crystal  space group  case  theory  remark  result
bare NiAl(110)  -  C atom (in a molecule with no bond to the surface; bonded to 3 C and Pt) of intact adsorbed Pt(MeCp)Me3, coverage 1.08 per nm²  r²SCAN ΔSCF on r²SCAN+rVV10 geometries  its lab check passed, but had no case like this; a charge-transfer final state, so the main line may lie higher  E_B(C 1s) (E_F = 0, calibrated to one experimental line) 285.01 eV
α-cristobalite SiO2(101) with 4.9 single silanols per nm²  -  band of the Si-O stretch of OH bonded to La and Si (mixed with the Si-O stretch of OH bonded to Si; one mode per cell) at the reacting site before the step La-O-H* + HfCl4 → La-O-HfCl3* + HCl (earlier: LaCp3 binds at O-H and loses Cp as CpH, then H2O replaces the grafted group's Cp with OH, releasing CpH (twice)), 1.6 nm² cell  rev-vdW-DF2  other bonds also changed, which the equation doesn't show  average length of the stretching bonds 1.659 Å
baddeleyite (ZrO₂)  -  Ru_Zr center, charge +1, spin 3/2, about C1 symmetry, nucleus: Ru with 6 O at 1.87 to 2.06 Å, part of the defect and with the most spin  PBEsol on HSE06 geometries  transition-metal guests' couplings missed their lab check; the orbital term is left out, and may be large  isotropic hyperfine coupling constant a_iso for ruthenium-101 43.5 MHz; dipolar hyperfine coupling T of ruthenium-101 (A∥ = a_iso + 2T) -2.21 MHz
(2×2)-O_fcc/Ir(111) at θ_O = 0.25  -  surface Ir atom (bonded to 9 Ir, and to S of the adsorbate; 1.1 Å below the adsorbate-free surface's top heavy atom) beside reacted SOCl2 (split into ClOS (on Ir and O) and Cl (on Ir)), adsorption density 0.98 nm⁻²  r²SCAN on r²SCAN+rVV10 geometries  other products may be lower  Bader charge on Ir in the ground state -0.01 e; Bader atomic charge q(Ir) in the core-hole final state, hole charge counted -0.17 e
N absorbed interstitially just under the Si-terminated ZrSi₂(021) surface  -  axes c < a < b, the most weakly bound atom of an adsorbed layer of 4.9 N atoms/nm² (3 per cell), with the others left on the surface, most stable site 2.58 to 5.16 Å deep  BEEF-vdW on rescaled rev-vdW-DF2 geometries  the same calculation in rev-vdW-DF2 missed its lab check on pure metals  energy relative to adsorbed N 2.08 eV
GaAs  -  (Zn_Ga–As_Ga) defect complex, charge +1, atom: As with 4 As at 2.47 to 2.49 Å, part of the defect  HSE06 ΔSCF on r²SCAN geometries  such values missed their lab check; one k-point can split like atoms by about 0.3 eV  As 3d binding energy shift with respect to the pristine bulk 2.22 eV
gas-phase dissociative electron attachment e⁻ + LaCp2Br → LaCp2 + Br⁻  -  -  ωB97M-V//ωB97X-D3(BJ)  not checked against measurements  thermodynamic energy threshold E_thr at 0 K 1.60 eV
the reaction H2* → 2 H* on Ru(0001) precovered with 1.9 hfac per nm²  -  1.59 nm² cell, hfac: hexafluoroacetylacetonate  rev-vdW-DF2  not checked against measurements  reaction energy for separately adsorbed reactants and products -0.82 eV
SiC  P6₃mc, No. 186  Si-site Al at the Si-core 90° partial (Shockley type, basal plane), 4H polytype, Burgers vector 1/3⟨1-100⟩, line along ⟨11-20⟩, glide plane (0001), core structure: glide set, with the single-period reconstruction, one defect per 12.3 Å of line  HSE06 on r²SCAN geometries  the same calculation in r2SCAN missed its lab check in Si  defect–dislocation interaction energy at defect charge q = -1, with attraction counted as positive 0.47 eV
chlorinated α-Al₂O₃(0001), with 5.1 terminal Cl and 5.1 bridging OH per nm²  -  reaction O-H* + ZrCp(NMe2)3 → O-Zr(C5H5)(NMe2)2* + HNMe2 (first ligand exchange), cell cross-section 1.37 nm² parallel to the surface  r²SCAN+rVV10  not checked against measurements  reaction energy excluding product desorption (separated reactants to adsorbed products) 1.32 eV
clean (001) face of TiSi₂ in the C54 structure  -  Cl atom (bonded to Mo, and to Ti of the surface; one of 3 alike) of intact adsorbed MoOCl4, adsorption density 0.64 nm⁻²  RPBE ΔSCF on r²SCAN+rVV10 geometries  its lab check passed, but had no case like this; the thin slab distorts; the surface is metastable, as it has a lower form; partly dissociated, with a bond stretched by over 18%; at best metastable, as a reacted form is lower  E_B(Cl 2p3/2) (E_F = 0, calibrated to one experimental line) 198.53 eV
6-layer stack of BN in Ab Bc Ab Ca Bc Ca stacking  -  stacking notation starts at the bottom, capitals mark anions  HSE06 on r²SCAN+rVV10 geometries  not checked against measurements  wavefunction weight on layer 5 from the bottom at the conduction band edge E_c 5 %; wavefunction weight on layer 6 from the bottom at the conduction band edge E_c 1 %
Ag(111) surface carrying 27.8 adsorbed fluorine atoms per nm², with no termination before adsorption  -  simulation cell with a 0.86 nm² cross-section parallel to the surface  r²SCAN+rVV10  a rebuilt layer, which a real surface needn't reach; this method missed its lab check on level shifts  work function 5.79 eV; ΔΦ relative to the unmodified surface 1.28 eV
(2×1)-reconstructed silicon (100) surface with one fluorine atom bonded to each dimer atom  -  one impact of a neutral 25 eV Cl atom, normal incidence, b = 1.31 Å and 0.63 Å to Si atoms at 2.5 Å and 3.9 Å below the top respectively, T_s = 0 K, taken at maximum projectile force  RPBE on r²SCAN geometries  not checked against measurements; one trajectory, not a mean  E_pot relative to the resting slab plus the isolated projectile 11.54 eV
amorphous InGaZnO₄ surface at a coverage of 6.9 OH per nm²  -  Si atom (bonded to 2 H and 2 N, and to O of the surface) of intact adsorbed SiH2(NEt2)2, adsorption density 0.43 nm⁻²  r²SCAN+rVV10  one small patch, and a learned potential made the glass; the surface is metastable, as it has a lower form; at best metastable, as a reacted form is lower; a bond of the surface opens  distance from Si to its nearest bonded H neighbour 1.52 Å; longest Si-H bond distance 1.53 Å; distance from Si to its nearest bonded N neighbour 1.74 Å; longest Si-N bond distance 1.99 Å; Si–O bond length to the surface 1.71 Å; height relative to the topmost heavy atom of the surface before adsorption 1.1 Å
GaN  -  (V_N–S_N) defect complex, energetically preferred configuration in each charge state  HSE06 hybrid DFT  not checked against measurements  ΔE_f (q = +1, E_F = E_VBM) at a hydrostatic volume change ΔV/V_0 = -1.5% 203 meV; ΔE_f (q = +1, E_F = E_VBM) at a hydrostatic volume change ΔV/V_0 = +1.5% -210 meV; ΔE_form (-2% biaxial strain, (001) plane, q = +1, E_F at VBM) 377 meV; ΔE_form (+2% biaxial strain, (001) plane, q = +1, E_F at VBM) -337 meV; change in defect formation energy at -1% strain under uniaxial stress along [100] for charge state +1, most favorable orientation, Fermi level at the VBM 56 meV; change in defect formation energy at +1% strain under uniaxial stress along [100] for charge state +1, most favorable orientation, Fermi level at the VBM -86 meV
wurtzite ZnO  P63mc  Pt on Zn's site, net spin 0 μB at charge 0 and 1 μB at charge -1, in a metastable form at charge 0  r2SCAN meta-GGA  one charge would lose its carrier to a band; such values missed their lab check  Franck–Condon relaxation energy in charge state 0 after a vertical transition from charge state -1 0.63 eV; S (q = 0, from the q = -1 geometry) 23; effective phonon energy ħΩ in charge state 0, along the 0/-1 configuration coordinate 21 meV; effective phonon energy ħΩ in charge state -1, along the 0/-1 configuration coordinate 21 meV; luminescence band width at 0 K for capture of a hole by the defect with charge -1 0.34 eV
SiH3N(CH3)2 adsorbed on Si-terminated CoSi2(111) precovered with 6.3 CH2CHCH2 per nm²  -  1.12 nm² cell  rev-vdW-DF2  this method missed its lab check on clean surfaces; the surface itself rearranges; the search may have missed a lower arrangement of the layer  E_ad (negative = bound) -0.40 eV
gas-phase dissociative electron attachment e⁻ + W(O)Et4 → WEt4 + O⁻  -  -  B2GP-PLYP-D3(BJ)//ωB97X-D3(BJ)  not checked against measurements  thermodynamic energy threshold E_thr at 0 K 5.35 eV
gas-phase ligand exchange Ti(N(CH3)2)3Cp + Al(CH3)3 → Ti(N(CH3)2)2(CH3)Cp + Al(N(CH3)2)(CH3)2  -  -  ωB97M-V//ωB97X-D3(BJ)  -  Eckart tunnelling factor κ at 100 °C for the highest TS 1; Eckart tunnelling factor κ at 200 °C for the highest TS 1; Eckart tunnelling factor κ at 300 °C for the highest TS 1; Eckart tunnelling factor κ at 400 °C for the highest TS 1
Si₃N₄/Al₀.₂₅Ga₀.₇₅N (polar faces)  -  Si atom (bonded to 4 N at 1.69 to 1.77 Å; 1.7 Å from the defect's centre; 4.3 Å into the amorphous Si3N4 from the interface at the N face (000-1) of Al0.25Ga0.75N) at an N dangling bond (backed by two Si) (charge 0; spin moment 1 μB; 3.4 Å into the amorphous Si3N4 from the interface at the N face (000-1) of Al0.25Ga0.75N) in a stack  HSE06 hybrid DFT  one small model of the interface  ground-state IAO charge of Si 1.46 e
substitutional nitrogen (N_O) near the interface in an amorphous SiO₂-on-InGaZnO₄ stack, both layers amorphous  -  d = 1.3 Å from interface 1 into a-SiO₂, first shell 2 Si / 1 Zn  HSE06 hybrid DFT  one site in one model; this method missed its lab check; includes rebonding  configuration-coordinate difference ΔQ between the +1 and 0 charge states 7.2 amu^½ Å
α-quartz GeO₂  -  (Hf_Ge–Hf_Ge) defect complex, charge +1, spin 1/2, about C1 symmetry, nucleus: Ge with 4 O at 1.73 to 1.74 Å, 3.36 Å from the atom with the most spin  r²SCAN on HSE06 geometries  a lower, rearranged state exists  spin-up minus spin-down electron count in the atom's Voronoi cell -0.001 electrons
TaB2  P6/mmm  Mg migration by the vacancy mechanism, on Ta's site, paired with a vacancy of Ta  optB86b-vdW on r²SCAN geometries  the same calculation in r2SCAN missed its lab check; a structure wasn't relaxed in its final electronic state  Q at fixed vacancy concentration 6.36 eV